DFT results

[DFT-r2SCAN] rhombohedral tantalum mononitride [R-3m]: formation energy = -1.25 eV per atom [lab value: TaN (phase not stated): formation enthalpy -252 kJ/mol (298 K)]
[r2SCAN+rVV10] monoclinic BiScS2 [C2/c]: formation energy = -1.44 eV per atom
[r2SCAN+rVV10] tetragonal Sc4SbTe3 [I4/mmm]: formation energy = -1.27 eV per atom
[DFT-r2SCAN] monoclinic Hf3ZnC2Bi [C2/m]: formation energy = -0.77 eV per atom
[r2SCAN+rVV10] ThCu2As2 [Pnma]: formation energy = -0.78 eV per atom
[DFT-r2SCAN] tetragonal Ta5W17GeSb [P4mm]: formation energy = 0.07 eV per atom
[DFT-r2SCAN] cubic Mg13Ti3O14 [Pm-3m]: formation energy = -2.67 eV per atom
[DFT-r2SCAN] Co3Ni2Pt [C2]: formation energy = -0.03 eV per atom
[DFT-r2SCAN] monoclinic iron [Cm]: formation energy = 0.10 eV per atom
[DFT-r2SCAN] monoclinic TlBiTiO4 [P21/c]: formation energy = -2.06 eV per atom
[r2SCAN+rVV10] LiCu4Mg9BeAl5Te20 [I-4]: formation energy = -0.70 eV per atom
[r2SCAN+rVV10] hexagonal CsTi18B18O6N6 [P-62m]: formation energy = -1.75 eV per atom
[r2SCAN+rVV10] triclinic GdIn11Ge6Te35Se [P1]: formation energy = -0.20 eV per atom
[DFT-HSE06] CaFe2O4-type strontium scandate: formation energy = -3.49 eV per atom
[r2SCAN+rVV10] monoclinic TiWTe4 [P21/m]: formation energy = -0.42 eV per atom
[r2SCAN+rVV10] orthorhombic Ba3Au3C16 [Pmm2]: formation energy = -0.21 eV per atom